First-principles data

* unsupported 6-cation-layer slab model of the rutile (P42/mnm) SnO2 (110) surface, 2×1, bare, 1 Ge for Sn per cell (43 Å²), dopants in the middle layers of the film: one-shot HSE06 on r2SCAN+rVV10 orbitals and geometries (remark: not checked against measurements) solution energy (taking up rutile GeO2 and giving off rutile SnO2) 0.611 eV per Ge
* slab model of the orthorhombic Pca21 Hf0.5Zr0.5O2 (111) surface (free-standing, 6 cation layers), polar axis c, Hf and Zr in alternate planes, with 1 × (OH⁻ added on the positive face and H⁺ added on the negative face), doped with 1 Ge for Hf per 45 Å² cell, dopants in the outermost cation layer at the polarization's positive face: PBEsol on r2SCAN+rVV10 geometries (remark: not checked against measurements) E_sol (from rutile GeO2, releasing m-HfO2) 0.276 eV per Ge